Calculated properties

Nd/Al co-doped CaTiO3 perovskite (6 Nd replacing Ca and 6 Al replacing Ti per 8 f.u.) (one quasi-random cell, stress-free, space group Pm, pseudocubic axes a ≤ b ≤ c) was studied in LDA (remark: the same calculation in PBEsol on the r2SCAN+rVV10 structure missed its lab check), where its ε_∞,aa equals 4.84, its bb component of the electronic dielectric tensor equals 4.87 and its ε^∞_cc equals 4.82. Within rev-vdW-DF2, the band of the O-H stretch of OH bonded to Ru and Si (one mode per cell) at the reacting site before the step O-Ru(C5H5)* + H2O + H2O → O-Ru(OH)* + CpH + H2O (earlier: RuCp2 binds at O-H and loses Cp as CpH) on α-cristobalite SiO2(101) with a single-silanol density of 4.9 nm⁻² (1.6 nm² cell) is found to have a mean bond length ⟨r⟩ of the stretching bonds of 0.974 Å. A Ga atom (in C2H6Ga; bonded to 2 C, and to 2 O of the surface) of the adsorbed product of the step O-H* + GaMe3 → O-GaMe2* + CH4 on Si(100)-(2×1), with one OH and one H on each dimer, and every OH on the same side of the row (coverage 0.85 per nm²) was studied in r²SCAN ΔSCF on r²SCAN+rVV10 geometries (remark: not checked against measurements; the surface is metastable, as it has a lower form; the product may have lower forms), where its ΔE_B(Ga 2p3/2) with Ga bonded to 3 C in gas-phase GaMe3 as zero equals -1.30 eV, its initial-state component of the Ga 2p3/2 core-level shift (CLS) with respect to Ga bonded to 3 C in the free GaMe3 molecule equals -0.06 eV and its screening contribution to the Ga 2p3/2 binding-energy shift relative to gas-phase TMGa (Ga bonded to 3 C) equals -1.24 eV. An O atom (bonded to 4 In at 2.15 to 2.34 Å) in glassy In2O3 (defect-free, quenched sample 6) was studied in r²SCAN with semicore states (remark: such values missed their lab check; a learned potential made the glass), where its nuclear quadrupole coupling constant C_Q of ¹⁷O equals 3.49 MHz. the reaction Ru(acac)2(CO)2* → Ru(acac)2(CO)* + CO* on Ru(10-15) precovered with 1.2 acac per nm² (1.69 nm² cell, acac: acetylacetonate) was studied in r²SCAN+rVV10//rev-vdW-DF2 (remark: the same calculation in rev-vdW-DF2 missed its lab check on clean surfaces' barriers), where its reaction barrier measured from the adsorbed reactant equals 0.65 eV. Within HSE06, an O vacancy near the interface of SiO2 on the polar faces of 4H-SiC (1.7 Å into the amorphous SiO2 from interface 2, the C face, (000-1), of 4H-SiC against SiO2, at a site bonded to 2 Si) (remark: one site in one model; involves a charge that breaks a bond of the interface's own; this method missed its lab check) is found to have a trap energy E_T − E_V for the 0/-1 transition, with E_V of 4H-SiC of 2.48 eV and an ε(0/-1) relative to the conduction band minimum of 4H-SiC, measured downward of 0.66 eV. Within r²SCAN+rVV10, the band of the symmetric In-C stretch of CH3 bonded to In (one mode per cell) at the reacting site after the step O-H* + InMe3 → O-InMe2* + CH4 on HfO2(-111) (monoclinic, hydroxylated, terminal OH 2.3/nm², bridging OH 2.3/nm²) (1.3 nm² cell) (remark: noisy force constants; the product may have lower forms) is found to have an interatomic force constant along the bond axis, from the Cartesian Hessian of 9.8 eV/Å². Within RPBE//r²SCAN+rVV10, the reaction O-H* + ZrCp(NMe2)3 → O-Zr(C5H5)(NMe2)2* + HNMe2 (first ligand exchange) on monoclinic ZrO2(-111) with a bridging hydroxyl coverage of 4.5 OH/nm² (1.33 nm² cell) (remark: r2SCAN+rVV10 missed its lab check on barriers; the path ends above the lowest product, and the step's own rise may be far lower; the saddle covers only part of the step; the saddle may be that of another motion) is found to have an overall kinetic barrier for reaction and desorption (largest cumulative climb between any state and a later one) of 1.26 eV. Cd on Ga's site next to Mn on Ga's site in wurtzite GaN (P63mc) (charge -1, spin 2, about Cs symmetry, nucleus: Cd with 4 N at 2.17 to 2.22 Å, part of the defect, 3.1 Å from the atom with the most spin) was studied in DD-PBE0 on HSE06 geometries, where its N↑ − N↓ in the atom's Voronoi cell equals 0.002 electrons. molecularly adsorbed 1,3-cyclopentadiene on Rh(100) was studied in detailed balance with unit sticking on RPBE//rev-vdW-DF2 (remark: the same calculation in rev-vdW-DF2 missed its lab check on binding energies), where its log10(k_d/s⁻¹) for desorption at 200 °C equals 5.9, its log10(k_d/s⁻¹) for desorption at 300 °C equals 8.0 and its log10(k_d/s⁻¹) for desorption at 400 °C equals 9.4. Mg on Ga's site next to S on O's site in β-Ga2O3 (C2/m) (in its lowest form at each charge) was studied in r2SCAN (remark: not checked against measurements), where its minimum principal component of the elastic dipole tensor, charge state +3, Fermi level at the valence band maximum (positive for expansion) equals 10.5 eV, its second-largest principal value of the elastic dipole tensor P_ij at q = +3 with the Fermi level at the valence band edge (positive sign for expansion) equals 18.2 eV and its maximum principal elastic dipole, charge +3, E_F − E_VBM = 0 (positive for expansion) equals 32.6 eV. Within transition-state theory on PBEsol with r²SCAN+rVV10's prefactor, an isolated B adatom on Mo(211) (remark: the same calculation in r2SCAN+rVV10 missed its lab check on barriers) is found to have a site-to-site jump frequency per path along the easiest direction at 25 °C of 0.042 s⁻¹, a site-to-site jump frequency per path along the easiest direction at 100 °C of 32 s⁻¹, a site-to-site jump frequency per path along the easiest direction at 250 °C of 61000 s⁻¹ and a site-to-site jump frequency per path along the easiest direction at 400 °C of 4.1e+06 s⁻¹. Within RPBE//rev-vdW-DF2, the reaction Hf(CH3O)(MeCp)2(CH3)(g) + 1/2 Si2H6(g) → HfSi(s) + 2 cyclo[C(CH2)CHCHCHCH](g) + HCHO(g) + 5/2 H2(g) + CH4(g) (remark: this method missed its lab check, putting depositions too far uphill) is found to have an electronic energy of reaction of 3.93 eV, a thermodynamic driving force as ΔG of reaction at 200 °C, each gas at 1 bar of 0.26 eV, a thermodynamic driving force as ΔG of reaction at 300 °C, each gas at 1 bar of -0.40 eV and a thermodynamic driving force as ΔG of reaction at 400 °C, each gas at 1 bar of -1.05 eV. Within r²SCAN ΔSCF, an In atom (neighbours O at 2.06, 2.07 and 2.10 Å; H at 1.72 Å; nearest metal Ga at 2.89 Å; 1.72 Å from the defect) at interstitial H (charge -1; as H on metal; nearest metals In at 1.7 Å, In at 2.3 Å, Ga at 3.0 Å, In at 3.1 Å and Ga at 3.1 Å) in amorphous In-Ga oxide (In:Ga = 1:2) (remark: not checked against measurements; a learned potential made the glass; usually not the lowest form at this charge; without the cell's charged background, about 0.2 eV higher per unit of positive charge) is found to have a XPS chemical shift ΔE_b of the In 3d level relative to its mean in the defect-free film of 0.16 eV. La,Mo-codoped polar orthorhombic Hf0.5Zr0.5O2 (Pca2₁) with 12.5% La and 6.25% Mo on the cation sites (stress-free, one quasi-random Hf13Zr13La4Mo2O64 cell) was studied in r²SCAN+rVV10, where its average Bader charge of La equals 2.15 e, its average Bader charge of Hf equals 2.73 e, its average Bader charge of Zr equals 2.68 e, its average Bader charge of Mo equals 2.83 e and its average Bader charge of O equals -1.32 e. Within PBEsol on rescaled r²SCAN geometries, Br_{i} in Mo3Si (Pm-3n, no. 223) (most stable site, Br next to 1 Si and 3 Mo, host Si displaced off the lattice sites, Br taken from Br2 gas) (remark: not checked against measurements; the small cell strains the interstitial, raising its energy) is found to have a solution energy without ZPE correction of 9.46 eV and a solution energy E_sol with r²SCAN ZPE of 9.50 eV.